When Cu4Al3 [R-3m] is calculated with PBEsol, the softest optical mode frequency at q = 0 (negative if unstable) is 61.43 cm-1.
We ran PBE on Bi4PO4Cl [C2/m] and found that its softest optical mode frequency at q = 0 (negative if unstable) is -30.17 cm-1.
When HfMoN2 [P-6m2] is calculated with SevenNet-l3i5 (machine-learned potential), the softest optical mode frequency at q = 0 (negative if unstable) is 124.5 cm-1.
We ran PET-OMat-S+D3(BJ) (machine-learned potential) on BiSb3Se2Te4 [Pm] and found that its softest optical mode frequency at q = 0 (negative if unstable) is 35.75 cm-1.